Computed values

electron-impact ion-pair formation from gas-phase TeH(CF3) producing TeH⁻ and CF3⁺
functional: r2SCAN-D4//ωB97X-D3(BJ)
remark: not checked against measurements
0 K thermochemical limit for the reaction: 9.15 eV

MeOH adsorbed on bare TiN(100), coverage 0.86 per nm², intact
functional: r2SCAN+rVV10
remark: the program warned about an electronic state
total Bader charge summed over the adsorbate atoms, net of nuclear charge: -0.02 e
ΔWF on adsorption: -0.42 eV

a-SiO2 with an OH site density of 4.1 sites/nm², reaction O-[C5H13O2Si]* + HfI4 → O-HfI3* + [C5H13O2Si]I at a full inhibitor layer of trimethoxy(propyl)silane (bound by Si(nPr)(OMe)3 + H* → SiC5H13O2* + CH4O; 2.8 per nm²), less one molecule per cell,, 1.45 nm² cell, gas at 10 Pa
functional: transition-state theory on r2SCAN+rVV10
remark: not checked against measurements; one patch of a glass that a learned potential made; the slab has a lower form; with estimated vibrations
log10 A (s⁻¹), reaction from the adsorbed state, 250 °C: 13.1
log10 of the forward rate constant from the adsorbed state (s⁻¹) at 250 °C: -8.6

orthorhombic Pd2YSi (Pnma, #62), r2SCAN structure, axes c < b < a
functional: DFT-r2SCAN
a-axis ρ₀λ figure of merit in the constant-mean-free-path approximation: 31.3 ×10⁻¹⁶ Ω m²
ρ₀λ product along b (constant mean free path approximation): 20.0 ×10⁻¹⁶ Ω m²
product of bulk resistivity and electron mean free path for current along c, with constant mean free path: 48.4 ×10⁻¹⁶ Ω m²
constant-mean-free-path ρλ (harmonic mean over the three principal axes): 29.3 ×10⁻¹⁶ Ω m²

interstitial H near the interface of amorphous HfO2 on amorphous InGaZnO4, 5.4 Å into the amorphous InGaZnO4 from interface 2, bonded to 1 O at charge +1, bonded to 1 O at charge -1, Fermi level at the VBM of amorphous InGaZnO4, against H2 molecules
functional: DFT-r2SCAN
remark: one site in one model; the H stays a proton, with its electrons on the stack's own atoms; not checked against measurements
formation energy of the 0 charge state: 0.65 eV
formation energy of the -1 charge state: 2.15 eV

amorphous InZnO_x (In/Zn = 1/3), O atom (bonded to 4 Zn; 2.62 Å from the defect) at interstitial H (charge +1; as a hydroxyl; nearest metals Zn at 2.3 Å, Zn at 2.4 Å, Zn at 2.4 Å, Zn at 2.6 Å and Zn at 2.6 Å)
functional: LAK on r2SCAN geometries
remark: such values missed their lab check; a learned potential made the glass
C_Q(¹⁷O): 1.77 MHz

OH-terminated a-InGaZnO4 (rearranged) after substitution of Br for 6.9 OH per nm², removal of one surface atom as InBr3(g), 1.16 nm² cell
functional: HSE06//r2SCAN+rVV10
remark: not checked against measurements; a rebuilt layer, which a real surface needn't reach; an upper bound; one patch of a glass that a learned potential made
removal energy at the easiest site found, with any ligands taken from the surface: 2.73 eV

pseudomorphic Ni film on Pd(110), 1 monolayer
functional: r2SCAN+rVV10
remark: the slab's magnetism may be an artefact
electronic work function (EWF): 4.40 eV
shortest bond from the contact layer to a substrate Pd atom: 2.44 angstrom
Bader partial charge per atom in the first layer: 0.32 e
top-layer spin magnetic moment per atom (Hirshfeld, absolute value): 1.22 μ_B
d-band center of the top layer relative to the Fermi level: -1.87 eV

N at the (10-12)[1-210] symmetric tilt boundary in hexagonal close-packed Ru, interstitial, 1.46 solute atoms per nm²
functional: r2SCAN + Landauer transport
remark: this method missed its lab check on pure metals' clean boundaries; may not be converged
Δγ_GB (specific resistance change from the clean GB): -0.037 fΩ m²
RA: 0.507 fΩ m²
mean electron reflectivity: 46.9 %
Landauer G/A: 0.9249 ×10¹⁵ S/m²

WI3 adsorbed on W(110)
functional: rev-vdW-DF2
remark: this method missed its lab check; a bond is so stretched that an adsorbate may be little more than its pieces; some starts fell apart, so it may be short-lived
E_ads (negative if bound): -7.43 eV
E_f [reference phases: W(s), HI(g), H2(g)]: -5.53 eV

cubic Ta (Im-3m, #229), unsupported 0.7-nm-thick nanosheet with (110) faces, made, 3 atomic layers, with 6.5 N atoms/nm² adsorbed in an ordered layer on the top face
functional: RPBE on rescaled r2SCAN geometries
remark: not checked against measurements
nitrogen adsorption energy ΔE_ads per adatom (referenced to ½ N2, negative if favorable, without zero-point correction): -1.93 eV

a-Al2O3/a-InGaZn4O7 stack, O atom (bonded to 2 Al at 1.81 to 1.92 Å and 2 Zn at 1.99 to 2.08 Å; 3.0 Å from the defect's centre; 0.2 Å into the amorphous Al2O3 from the interface) at C on O's site with added H (charge -1; 1.6 Å into the amorphous InGaZn4O7 from the interface) in a stack
functional: HSE06 ΔSCF
remark: atoms' shifts narrowly missed their lab check; one small model of the interface; a lower structure may be missing
O 1s BE shift vs. the same atom without the defect: -0.31 eV

O-covered Ir(111) (0.25 ML, fcc sites, 2×2), surface Ir atom (bonded to 9 Ir, and to N of the adsorbate; 1.2 Å below the adsorbate-free surface's top heavy atom) beside intact adsorbed NH3, coverage 0.98 per nm²
functional: RPBE ΔSCF on r2SCAN+rVV10 geometries
E_B(Ir 4f7/2) (E_F = 0, calibrated to one experimental line): 60.56 eV
Ir 4f7/2 BE shift from the substrate signal: -0.24 eV

a free-standing (011) film of 12 cation layers cut from polar orthorhombic (Pca21) ZrO2, polar axis c, with 1 × (F⁻ added on the positive face and O replaced by F on the negative face) per 38 Å² cell
functional: r2SCAN+rVV10
remark: not checked against measurements; the k-mesh can miss a band edge
E_vac − E_CBM(bulk) at the positive polar face: 4.16 eV
electron affinity (EA) based on the bulk conduction band edge, on the face with negative polarisation charge: 2.08 eV

yttrium-doped ZrO2, monoclinic P21/c polymorph, 6.25% cation-site substitution, 1.56% of O sites vacant as compensation, clamped to the polar phase's (001) plane at -2% biaxial strain, in its own lowest orientation, one quasi-random Zr30Y2O63 cell
functional: DFT-PBEsol
remark: not checked against measurements
ε_r^S (static, mean): 19.2
static ε_zz at fixed strain, z along the film normal, the long axis along z and the twofold axis normal to z: 16.6
ε_∞ (mean): 5.23
lowest principal clamped static permittivity ε^S: 16.4
intermediate principal value of the clamped static dielectric tensor: 20.0
maximum principal value of the clamped static dielectric tensor (constant strain): 21.1

cubic C (Fd-3m, #227), substitutional copper dopant (Cu_C), neutral, 3 unpaired electrons
functional: DFT-PBEsol
remark: from a small supercell, whose images affect the defect strongly
on-site IFC of Cu (isotropic): 31.1 eV/Å²